Calculated properties

| Crystal | Space group | System | Method | Remark | Substitution energy [eV] |
|---|---|---|---|---|---|
| Ti5Sb3 | P6_3/mcm | Hf incorporated on the Ti sublattice (HfTi) (8-fold site), 1-in-20 replacement | SevenNet-0 (machine-learned potential) | - | 0.30 |
| Ir3Ni4 | I4/mmm | Rh incorporated on the Ir sublattice (RhIr) (next to 8 Ir and 4 Ni), 1-in-15 replacement | DFT (PBEsol) | - | -0.04 |
| U3Cu4Ge4 | C2/m | Ga substituting for Ge (6-fold site), 1 in 12 | PET-OMat-S (machine-learned potential) | - | 0.15 |
| SnGe5SSe5 | Pm | Te substituting for Se (site 5 of 5), 1 in 10 | rSCAN | - | 0.36 |
| Mg3ZnSe4 | P-43m | Te substituting for Se, 1 in 16 | HSE06 hybrid DFT | doubtful: it includes the strain energy of another functional's geometry | 0.81 |
| CdZn5Se6 | C222 | Fe substituting for Zn (site 1 of 3), 1 in 10 | SevenNet-0+D3(BJ) (machine-learned potential) | - | 1.31 |
| Ag2HgSnS2Te2 | C2 | Bi incorporated on the S sublattice (BiS), 1-in-8 replacement | DFT-LDA | doubtful: it includes the strain energy of another functional's geometry | 1.30 |
| Ga3NAs2 | C222_1 | Ge incorporated on the Ga sublattice (GeGa) (next to 2 N), 1-in-12 replacement | HSE06 hybrid DFT | - | 1.90 |
| ScRh6P4 | P-6 | Pt incorporated on the Rh sublattice (PtRh) (11-fold site), 1-in-18 replacement | DFT-LDA | doubtful: it includes the strain energy of another functional's geometry | 0.61 |
| stannite Cu2ZnSiTe4 | I-42m | Sb incorporated on the Cu sublattice (SbCu), 1-in-8 replacement | HSE06 hybrid DFT | - | 3.88 |
| MgAlB4 | P6/mmm | Sn substituting for Mg, 1 in 4 | WC | doubtful: it includes the strain energy of another functional's geometry | 2.75 |
| BeZn3Se4 | P-43m | As substituting for Se, 1 in 16 | MS-PBEl | doubtful: it includes the strain energy of another functional's geometry | 2.09 |